compound, theory, remark, phonon thermal conductivity at room temperature [W/m-K]
"non-crystalline Mn–Co–B (41 at.% Mn, 40 at.% Co and 19 at.% B)", r²SCAN, a learned potential made the glass; this method failed its lab check, 0.85